formula; symmetry; system; theory; remark; result
Cu2SiO3; Cmc21; Al_Si, substitution level 1/6; MACE-MPA-0 (machine-learned potential); doubtful: it relaxed to a cell whose proportions differ from the given one's by over 8%; substitution energy E_sub -0.13 eV
Pd5Zn4Al; P4/mmm; -; r²SCAN; -; formation enthalpy -0.65 eV/atom